Computed values

Crystal & System & Theory & Remark & Result \\
\hline
bare ruthenium(0001) & reaction benzaldehyde → C7H5O* + H* (by C-H scission), 1.01 nm² periodic slab model & rev-vdW-DF2//r2SCAN+rVV10 & not checked against measurements & reaction energy from the separated reactants to the adsorbed products -3.39 eV \\
dissociation of adsorbed CH$_3$Br into adsorbed CH$_3$ and Br on Mo(111) & - & RPBE//rev-vdW-DF2 & not checked against measurements & energy change of the surface reaction, each species adsorbed on its own -2.24 eV \\
CH$_2$CCH$_2$_ads → CH$_2$CCH_ads + H_ads on aluminum-terminated theta-phase CuAl$_2$(001) & - & rev-vdW-DF2 & not checked against measurements & energy change of the surface reaction, each species adsorbed on its own 0.28 eV \\
amorphous SiO2 with 4.1 OH per nm² & reaction Ru(tmm)(CO)3 → Ru(tmm)(CO)2* + CO (Ru(tmm)(CO)3 = tricarbonyl(trimethylenemethane)ruthenium) at a full inhibitor layer of 2,2,6,6-tetramethyl-3,5-heptanedione (enol) (bound by Hthd + OH* → C11H19O2* + H2O; 1.4 per nm²), 1.45 nm² cell & r2SCAN+rVV10 & not checked against measurements; one patch of a glass that a learned potential made; the reference layer relaxed to a lower form; the separated products may be too high; the slab has a lower form & E(separated products) − E(separated reactants) 1.39 eV \\
the reaction C2H5* → C2H4* + H* on N/Ti-terminated TiN(100) & - & r2SCAN+rVV10//rev-vdW-DF2 & not checked against measurements & energy change of the surface reaction, each species adsorbed on its own 0.98 eV \\
the reaction CH2CHCHC* → CHCHCHC* + H* on Si-terminated Mo3Si(110) & - & optB88-vdW//rev-vdW-DF2 & not checked against measurements & energy change of the surface reaction, each species adsorbed on its own 0.29 eV \\
bare W(110) & reaction aniline → C6H6N* + H* (by C-H scission), 1.13 nm² cell & r2SCAN+rVV10 & not checked against measurements & reaction energy from the separated reactants to the adsorbed products -3.82 eV \\